Computed values

[DFT-HSE06] Ge3SeSnTe3 (R3m), neutral Ge-site vacancy (site 3 of 3), relative to the pure elements, supercell of 32 atoms (remark: doubtful: it includes the strain energy of another functional's geometry): E_form = 0.6 eV
[DFT-r2SCAN] O6RuScSr2 (R-3), neutral native O interstitial, relative to the pure elements, supercell of 30 atoms (remark: not the ground state): E_form = 1.5 eV
[PET-OMat-S (machine-learned potential)] Ba2GaSi3 (Fmmm), neutral native Ga interstitial, relative to the pure elements, supercell of 24 atoms: E_form = 2.8 eV
[DFT-r2SCAN] V5Al2C3 (R-3m), neutral C vacancy (site 2 of 2), 40-atom cell, from the pure elements: E_form = 1.6 eV
[DFT-PBEsol] CSi3Sn2 (Cm), neutral Si-site vacancy (site 3 of 3), relative to the pure elements, supercell of 36 atoms: E_form = 2.6 eV
[MACE-MPA-0 (machine-learned potential)] Ag5AuTe8 (I-4), neutral native Ag interstitial, relative to the pure elements, supercell of 28 atoms: E_form = 0.0 eV
[PET-OMat-S (machine-learned potential)] Ga4IrRu2Sr (R-3m), neutral Ru-on-Sr antisite, relative to the pure elements, supercell of 32 atoms: E_form = 3.4 eV
[DFT-HSE06] Cs2LiO4P (Cmc21), neutral Li-site vacancy, relative to the pure elements, supercell of 32 atoms (remark: doubtful: it includes the strain energy of another functional's geometry): E_form = 5.4 eV
[rev-vdW-DF2] Pt2S8SnZr (P-3m1), neutral Pt-on-S antisite (site 2 of 4), relative to the pure elements, supercell of 36 atoms: E_form = 1.3 eV
[DFT-HSE06] La2Ni2Zn (Immm), neutral Zn-site vacancy, relative to the pure elements, supercell of 30 atoms (remark: doubtful: it includes the strain energy of another functional's geometry): E_form = 1.7 eV
[DFT-PBEsol] Al3As7Ga4 (C2), neutral O in an interstitial position, relative to the pure elements, supercell of 28 atoms: E_form = -1.8 eV
[r²SCAN+D4+SOC] ZnGaAlSe3Te (P1), neutral Zn-on-Ga antisite, 35-atom cell, from the pure elements (remark: doubtful: it includes the strain energy of another functional's geometry): E_form = 0.9 eV
[r²SCAN+D3(BJ)] CMgScY2 (P4/mmm), neutral C-site vacancy, relative to the pure elements, supercell of 30 atoms: E_form = 1.3 eV
[WC] Ga3MgPt4Sr2 (P-4m2), neutral Pt-on-Mg antisite, relative to the pure elements, supercell of 40 atoms (remark: doubtful: it includes the strain energy of another functional's geometry): E_form = 0.7 eV
[DFT (LDA)] As2BiPd7 (Fmmm), neutral Pd-site vacancy (10-fold site), relative to the pure elements, supercell of 30 atoms (remark: doubtful: it includes the strain energy of another functional's geometry): E_form = 0.9 eV
[r²SCAN+SOC] LaPd4Ag2 (I4/mmm), neutral La vacancy, 28-atom cell, from the pure elements (remark: doubtful: it includes the strain energy of another functional's geometry): E_form = 5.2 eV
[DFT-PBEsol] As2NaPtRb (C2/c), neutral Li in an interstitial position, relative to the pure elements, supercell of 30 atoms: E_form = 0.5 eV
[DFT-HSE06] Ca2GaIn8 (P4/mmm), neutral C in an interstitial position, relative to the pure elements, supercell of 33 atoms (remark: doubtful: it includes the strain energy of another functional's geometry): E_form = 2.6 eV
[BEEF-vdW] Co3Pd (P4/mmm), neutral Pd vacancy, 32-atom cell, Co-rich (remark: doubtful: it includes the strain energy of another functional's geometry): E_form = 1.4 eV
[DFT-HSE06] Al3Ca4Si (Pmm2), neutral Ca-site vacancy (next to 3 Al and 4 Si), relative to the pure elements, supercell of 32 atoms (remark: doubtful: it includes the strain energy of another functional's geometry): E_form = 2.6 eV
[DFT-HSE06] As2B4PSb (Pmm2), neutral P-site vacancy, relative to the pure elements, supercell of 32 atoms (remark: doubtful: it includes the strain energy of another functional's geometry): E_form = 6.2 eV
[DFT (LDA)] GaSbTe3 (P-1), neutral Te-site vacancy (site 1 of 3), relative to the pure elements, supercell of 30 atoms (remark: doubtful: it includes the strain energy of another functional's geometry): E_form = 1.5 eV
[rVV10] Br2Cl2Re (Immm), neutral native Br interstitial, relative to the pure elements, supercell of 30 atoms: E_form = 1.8 eV
[DFT-HSE06] shandite Co3Se2Sn2 (R-3m), neutral Co-on-Se antisite, relative to the pure elements, supercell of 28 atoms (remark: doubtful: it includes the strain energy of another functional's geometry): E_form = 2.0 eV